When RuCo2NiRh2Al6 (Pmm2, no. 25) is calculated with TM, the electronic DOS in a window of about ±0.4 eV centered on the Fermi energy is 0.343 states/eV per atom.